Calculated properties

MACE-MPA-0 (machine-learned potential) run on monoclinic Cu1 Ni1 S2 Se2 in P2/m, no. 10 finished: shear modulus (Hill average) = 26.04 GPa, Young's modulus (Hill average) = 69.93 GPa
PET-OMat-S (machine-learned potential) run on monoclinic Mo2 Nb2 S1 Se5 in Pm, no. 6 finished: shear modulus (Hill average) = 36.11 GPa, Young's modulus (Hill average) = 90.05 GPa, highest zone-centre vibration of the computed cell = 319.5 cm⁻¹, energy of mixing from NbMoSe3 and NbMoS3 in the P21/m structure = 26.97 meV/atom, Poisson's ratio (Hill average) = 0.247, longitudinal speed of sound in a polycrystal = 3.969 km/s
PET-OMat-S (machine-learned potential) run on cubic Li3 Sc1 in Pm-3m, no. 221 finished: shear modulus (Hill average) = 7.05 GPa, Young's modulus (Hill average) = 18.98 GPa, Poisson's ratio (Hill average) = 0.346
DFT-PBE run on monoclinic Pb2 S2 Se1 Sn1 in Cm, no. 8 finished: shear modulus (Hill average) = 22.49 GPa, Young's modulus (Hill average) = 56.65 GPa, Poisson's ratio (Hill average) = 0.260, longitudinal speed of sound in a polycrystal = 3.190 km/s, transverse speed of sound in a polycrystal = 1.818 km/s
MACE-MPA-0+D3(BJ) (machine-learned potential) run on monoclinic Hf1 N2 O1 Zr1 in Cm, no. 8 finished: shear modulus (Hill average) = 79.45 GPa, Young's modulus (Hill average) = 211.0 GPa, highest zone-centre vibration of the computed cell = 739.9 cm⁻¹, energy of mixing from Hf2N2O and Zr2N2O in the Cm structure = -1.39 meV/atom, Poisson's ratio (Hill average) = 0.328, longitudinal speed of sound in a polycrystal = 5.969 km/s
DFT-PBE run on rhombohedral As1 K4 P1 Zn1 in R3m, no. 160 finished: shear modulus (Hill average) = 7.92 GPa, Young's modulus (Hill average) = 20.38 GPa, highest zone-centre vibration of the computed cell = 377.4 cm⁻¹, energy of mixing from K4ZnP2 and K4ZnAs2 in the R-3m structure = 0.952 meV/atom
SevenNet-l3i5 (machine-learned potential) run on orthorhombic La1 Ni1 Pt4 in Cmmm, no. 65 finished: shear modulus (Hill average) = 55.16 GPa, Young's modulus (Hill average) = 148.7 GPa, highest zone-centre vibration of the computed cell = 248.7 cm⁻¹, energy of mixing from LaNi5 and LaPt5 in the P6/mmm structure = -30.20 meV/atom, Poisson's ratio (Hill average) = 0.348, longitudinal speed of sound in a polycrystal = 3.984 km/s
r²SCAN+D3(BJ) run on monoclinic Ga4 S1 Se3 in Cm, no. 8 finished: shear modulus (Hill average) = 20.34 GPa, Young's modulus (Hill average) = 50.32 GPa, Poisson's ratio (Hill average) = 0.237